Calculated properties

Crystal  Symmetry  Case  Theory  Remark  Result
amorphous indium gallium zinc oxide with an atomic ratio of In:Ga:Zn = 2:1:3  -  Ga atom (with a share of the trapped electrons; neighbours O at 1.91, 1.92 and 1.99 Å; nearest metal Zn at 2.59 Å; 1.39 Å from the defect) at an O vacancy (charge 0; the missing O was bonded to 1 Ga and 2 Zn; nearest metals Ga at 1.4 Å, Zn at 1.5 Å, Zn at 2.1 Å, Zn at 3.1 Å and In at 3.5 Å)  DFT-r2SCAN  not checked against measurements; a learned potential made the glass; with the core hole its sign may differ  Ga 1s binding energy shift in the initial-state approximation, relative to the Ga mean in the pristine film 0.15 eV; initial-state gallium 1s core-electron binding energy minus that of the same atom without the defect 0.31 eV
ZrB2  P6/mmm  Pt on B's site  RPBE on r²SCAN geometries  not checked against measurements; may not be converged with the cell's size  Pt impurity formation energy, referenced to bulk Pt and bulk B 3.55 eV
AlN  -  Ca substitutional on Al complexed with a Mg substitutional on Al, charge 0, spin 1, about Cs symmetry, nucleus: N with 4 Al at 1.86 to 1.90 Å, 2.79 Å from the atom with the most spin, mean of 2 alike  DFT-HSE06  the ground state is unsure  smallest-magnitude principal value of the ¹⁴N hyperfine tensor 0.04 MHz; intermediate-magnitude principal value of the ¹⁴N hyperfine tensor 0.06 MHz; A(¹⁴N) principal value (largest in magnitude) 5.25 MHz; part of the ¹⁴N hyperfine constant a_iso due to core-electron spin polarization -1.65 MHz
AlN in the flat-layer P6_3/mmc-type hexagonal structure (planarity imposed), 8.33% of cation sites occupied by Y  -  εxx = εyy = -3% referred to the wurtzite phase's (0001) plane, one SQS realization, Al44Y4N48  DFT-r2SCAN  not checked against measurements  total energy difference with respect to the wurtzite-phase film 605.8 meV per formula unit